Computed values

r2SCAN+rVV10 predicts that a gain peak (mostly the N-H stretch of hydrogen-bonded NH2 bonded to Hf and Si) in the infrared difference spectrum (after less before, reacting groups only, field normal to the surface, 20 cm-1 line width) of the step N-H* + HfI4 → N-HfI3* + HI on β-Si3N4(0001) with 6.0 NH2 and 6.0 NH per nm² (1.5 nm² cell) (remark: such values missed their lab check in r2SCAN+rVV10; the product may have lower forms) has a vibrational frequency in the harmonic approximation of 3204 cm^-1.

r2SCAN+rVV10 gives the band of the antisymmetric N-H stretch of weakly hydrogen-bonded NH2 bonded to Hf and Si (one mode per cell) at the reacting site after the step N-H* + HfCl4 → N-HfCl3* + HCl on (101) facet of SiO₂ (α-cristobalite) terminated by NH₂ at an areal density of 4.9 nm⁻² (computational cell 1.6 nm² in area) (remark: such values missed their lab check in r2SCAN+rVV10; one of several forms of this termination; the product may have lower forms) a vibrational frequency in the harmonic approximation of 3478 cm^-1 and a harmonic vibrational frequency upon H-to-D isotopic substitution of 2553 cm^-1.

r2SCAN+rVV10 predicts that the band of the wag of CH2 bonded to Al and C (mixed with the rock of CH3 bonded to C; 2 modes per cell) at the reacting site after the step O-H* + AlEt3 → O-AlEt2* + C2H6 on hydroxylated monoclinic HfO2(-111), with 2.3 terminal OH and 2.3 bridging OH per nm² (1.3 nm² cell) (remark: such values missed their lab check in r2SCAN+rVV10; the product may have lower forms) has a harmonic freq. (intensity-weighted avg.) of 1212 cm^-1 and a harmonic vibrational frequency upon H-to-D isotopic substitution of 1013 cm^-1.

PBEsol at r2SCAN's lattice gives As on N's site next to P on N's site in wurtzite GaN in P63mc (charge 0, C1 symmetry, local vibrational mode: the 3rd highest of 3, mainly a stretch of Ga-P, in a phonon gap) (remark: its lab check passed, but had no case like this) a vibrational frequency in the harmonic approximation of 460 cm^-1.

DFT (PBEsol) gives the band of the symmetric Ru-Si stretch of Si bonded to three Ru (one mode per cell) at the reacting site after the step SiH2Cl* → SiH2* + Cl* (earlier: SiH2Cl2 dissociates at its bond to Cl) on pristine Ru(0001) slab (computational cell 1.0 nm² in area) (remark: such values missed their lab check in r2SCAN+rVV10; two H had left the Si atom beforehand, which the equation doesn't show; the product may have lower forms) a vibrational frequency in the harmonic approximation of 378 cm^-1.

r2SCAN+rVV10 predicts that the band of the antisymmetric Si-C stretch of CH3 bonded to Si (mixed with the rock of CH3 bonded to Si; 2 modes per cell) at the reacting site after the step SiMe3(NMe2) → SiMe3* + NMe2* on clean (-111) facet of m-ZrO₂ (computational cell 1.3 nm² in area) (remark: such values missed their lab check in r2SCAN+rVV10; the product may have lower forms) has a harmonic freq. (intensity-weighted avg.) of 681 cm^-1 and a harmonic vibrational frequency upon H-to-D isotopic substitution of 555 cm^-1.

rev-vdW-DF2 predicts that the band of the O-H stretch of OH bonded to Si (3 modes per cell) at the reacting site after the step O-H* + SiMe3(NMe2) → O-SiMe3* + HNMe2 on Si(111), with one OH on each top Si atom (1.2 nm² cell) (remark: an idealized termination; the product may have lower forms) has a harmonic freq. (intensity-weighted avg.) of 3619 cm^-1.

rev-vdW-DF2 gives the band of the C-C stretch of CH3 bonded to C (one mode per cell) at the reacting site after the step O-SiMe3* + ZnEt2 → O-ZnEt* + SiMe3Et (earlier: SiMe3(NMe2) binds at O-H and loses NMe2 as HNMe2) on hydroxylated (0001) surface of α-Al₂O₃ at a bridging OH coverage of 15.3 nm⁻² (computational cell 1.4 nm² in area) (remark: such values missed their lab check in r2SCAN+rVV10; the product may have lower forms) a vibrational frequency in the harmonic approximation of 987 cm^-1.